First-principles data

HSE06 predicts that TlFe2AuCl8 (P-1, no. 2) has a largest sphere-integrated Fe moment magnitude of 3.91 μB and a largest sphere-integrated Cl moment magnitude of 0.16 μB.
HSE06 gives Ba8Nb7O24 (P3m1, no. 156) a largest sphere-integrated Nb moment magnitude of 0.28 μB.
HSE06 gives Zn2TaMoO6 (P21/m, no. 11) a largest sphere-integrated Mo moment magnitude of 1.70 μB.
HSE06 gives Ba5Pt2GaO11 (Pnma, no. 62) a largest sphere-integrated Pt moment magnitude of 0.33 μB and a largest sphere-integrated O moment magnitude of 0.20 μB.
HSE06 gives Cs3Li2UBr9 (P-3m1, no. 164) a largest sphere-integrated U moment magnitude of 1.94 μB.
HSE06 predicts that Cd5MnBr12 (C2/m, no. 12) has a largest sphere-integrated Mn moment magnitude of 4.58 μB.
HSE06 gives CuGeF6 (P-1, no. 2) a largest sphere-integrated Cu moment magnitude of 0.85 μB.
HSE06 predicts that BaCo2(PO4)2·H2O (C2) has a largest sphere-integrated Co moment magnitude of 2.61 μB.
HSE06 gives TlAcMn2O6 (Imm2, no. 44) a largest sphere-integrated Mn moment magnitude of 3.41 μB.
HSE06 predicts that CoP2O7 (P-1) has a largest sphere-integrated Co moment magnitude of 3.15 μB and a largest sphere-integrated O moment magnitude of 0.25 μB.
HSE06 predicts that K3NaHg2F9 (P-3m1, no. 164) has a largest sphere-integrated Hg moment magnitude of 0.18 μB and a largest sphere-integrated F moment magnitude of 0.12 μB.
HSE06 gives Ca3AgHf3F20 (P63/m, no. 176) a largest sphere-integrated Ag moment magnitude of 0.60 μB.
HSE06 predicts that AgCd3Cl8 (C2/m, no. 12) has a largest sphere-integrated Ag moment magnitude of 0.42 μB and a largest sphere-integrated Cl moment magnitude of 0.14 μB.
HSE06 predicts that MgZn4Co6O16 (Cm, no. 8) has a largest sphere-integrated Co moment magnitude of 1.09 μB and a largest sphere-integrated O moment magnitude of 0.31 μB.
HSE06 predicts that TiMoTe3F (P3m1, no. 156) has a largest sphere-integrated Ti moment magnitude of 0.81 μB and a largest sphere-integrated Te moment magnitude of 0.16 μB.
HSE06 gives Ti10O13 (C2/m, no. 12) a largest sphere-integrated Ti moment magnitude of 0.83 μB.
HSE06 gives PaU2O6 (Immm, no. 71) a largest sphere-integrated U moment magnitude of 2.01 μB and a largest sphere-integrated Pa moment magnitude of 0.37 μB.
HSE06 predicts that CoMn3O8 (R-3m, no. 166) has a largest sphere-integrated Mn moment magnitude of 2.69 μB and a largest sphere-integrated Co moment magnitude of 1.04 μB.
HSE06 gives Rb2MgV3F12 (C2/m, no. 12) a largest sphere-integrated V moment magnitude of 1.89 μB.
HSE06 gives Ni4P3S5 (R3, no. 146) a largest sphere-integrated Ni moment magnitude of 1.26 μB and a largest sphere-integrated P moment magnitude of 0.11 μB.
HSE06 gives Cs3KRe2O8 (C2/m, no. 12) a largest sphere-integrated Re moment magnitude of 0.31 μB.
HSE06 predicts that C6H8Cl2CuN4 (P-1, no. 2) has a largest sphere-integrated Cu moment magnitude of 0.70 μB.
HSE06 gives AgNi(SO4)F (P-1) a largest sphere-integrated Ni moment magnitude of 1.73 μB.
HSE06 predicts that NaPbVCl6 (P312, no. 149) has a largest sphere-integrated V moment magnitude of 1.76 μB.